crystal; case; theory; remark; result
an O vacancy near the interface of orthorhombic Hf0.5Zr0.5O2(100) on amorphous SiO2; 1.8 Å into the orthorhombic Hf0.5Zr0.5O2 from interface 1; TASK; "one site in one model; a metastable level in HSE06; the same calculation in HSE06 missed its lab check"; "ε(+1/0) − E_VBM (orthorhombic Hf₀.₅Zr₀.₅O₂) 3.56 eV; ε(0/-1) − E_VBM (orthorhombic Hf₀.₅Zr₀.₅O₂) 4.94 eV; ε(-1/-2) − E_VBM (orthorhombic Hf₀.₅Zr₀.₅O₂) 4.69 eV"
hydrogen at an interstitial site near the junction of orthorhombic-phase Hf₀.₅Zr₀.₅O₂(100) and amorphous Al₂O₃; 3.5 Å into the amorphous Al2O3 from interface 1, bonded to 1 O at charge +1, bonded to 2 Al at charge -1; HSE; "one site in one model; a metastable level; this method missed its lab check"; "ε(0/-1) − E_VBM (orthorhombic Hf₀.₅Zr₀.₅O₂) 2.50 eV; (0/-1) thermodynamic charge transition level referenced to the conduction-band minimum of orthorhombic Hf₀.₅Zr₀.₅O₂, positive downward 3.07 eV; defect level (0/-1) above EV of a-Al₂O₃ 2.04 eV; trap level (0/-1) below EC of a-Al₂O₃ 3.40 eV"